Computed values

At the HSE06+D3(BJ) level, an atomically thin sheet of rhombohedral Te8 V1 Zr3 in R-3m (1 layer) shows a D(E) averaged from about 0.2 eV below to about 0.2 eV above E_F of 0.171 states/eV per atom, a spin polarization near E_F of 19.06 % and a maximum atom-resolved spin moment of 2.042 μ_B.
At the HSE06 level, the monoclinic C1 Ge2 Mo2 Y2 (100) surface in C2/m (13.7 Å film) shows a D(E) averaged from about 0.2 eV below to about 0.2 eV above E_F of 0.315 states/eV per atom.